First-principles data

We ran ωB97X-D3(BJ) on the gas-phase protolysis MoI4 + CH3OH → Mo(CH3O)I3 + HI and found that its reaction entropy at 298 K and 1 bar is 16.0 J/(mol K) and its zero-point contribution to the reaction enthalpy is -13.1 kJ/mol.

When a H substitutional on Se (H$_{\mathrm{Se}}$) in ordered Mg$_{0.125}$Zn$_{0.875}$Se (F-43m, #216) (an ordered alloy, on the 16e site with 3 Zn + 1 Mg neighbours at a mean 2.47 Å) is calculated with r2SCAN meta-GGA, the Bader charge of the H atom (defect charge +1) is -0.61 e and the Bader charge of the H atom (defect charge -1) is -0.60 e.

We ran HSE06 hybrid DFT on oxygen interstitial defect in amorphous In-Ga-Zn oxide of metal composition In:Ga:Zn = 1:3:6 (remark: a learned potential made the glass; not checked against measurements; it may sooner change its charge at some sites; a lower hop is often missed) and found that its standard deviation over sites of the lowest single-hop barrier (charge -2, the spare oxide ion moves on) is 0.35 eV.

When Zr(NEtMe)4 adsorbed on a free monolayer of h-BN (coverage 0.74 per nm², intact) is calculated with r2SCAN+rVV10, the shortest nonbonded distance from adsorbate H to surface B is 2.71 Å, the largest change in Zr-N bond length on adsorption is -0.011 Å and the largest change in C-H bond length on adsorption is 0.010 Å.

When the gas-phase dissociative ionization e⁻ + SeMe(NHtBu) → Se(NHtBu)⁺ + CH3 + 2 e⁻ is calculated with ωB97M-V//ωB97X-D3(BJ) (remark: not checked against measurements), the thermochemical threshold energy at 0 K is 10.04 eV.

When the reaction GeH3SiH3(g) + H* → SiH3* + GeH4(g) (exchange with a surface group; the molecule's Si atom gives one of its own H atoms to the leaving group, and takes the surface's) at a surface Si atom on H-terminated Si(001)-(2×1) (2.36 nm² cell) is calculated with HSE06-D3(BJ)//r2SCAN+rVV10 (remark: not checked against measurements; a lower path may exist), the activation barrier (from the adsorbed state) is 2.09 eV, the transition-state energy (relative to the separated reactants) is 1.56 eV, the reverse barrier (from the adsorbed products) is 2.03 eV and the overall barrier (largest rise from any state to a later one, desorption included) is 2.09 eV.

When a Rh substitutional on Hf (Rh$_{\mathrm{Hf}}$) in monoclinic HfO$_2$ (P2$_1$/c, #14) (charge +1, spin 1, about C1 symmetry, nucleus: O with 1 Rh at 2.09 Å and 3 Hf at 2.17 to 2.30 Å, 2.09 Å from the atom with the most spin) is calculated with HSE06 hybrid DFT, the net p spin on the atom (in its PAW sphere) is 0.014 electrons.

We ran rev-vdW-DF2 on Al(CH3)2 adsorbed on Al/Sc-terminated Al3Sc(111) precovered with 5.2 I per nm² (1.16 nm² cell) (remark: the layer rearranges into a higher form than its reference, and a lower one may exist) and found that its net Bader charge on the adsorbate is 0.18 e, its work function change on adsorption is -0.09 eV and its highest harmonic wavenumber of the adsorbate is 3028 cm-1.